DFT results

r2SCAN+rVV10 run on rhombohedral CoPtNi2 (R-3m) finished: net magnetic moment μ = 0.91 μB per atom
DFT (PBEsol) run on tetragonal MnPt5Ni6 (P4/mmm) (remark: doubtful) finished: net magnetic moment μ = 0.71 μB per atom
r2SCAN meta-GGA run on cubic CdNi3O4 (Pm-3m) (remark: doubtful) finished: net magnetic moment μ = 0.75 μB per atom
PW91 run on Hf2Co12P7 (P-6), spins ferromagnetic finished: net magnetic moment μ = 0.20 μB per atom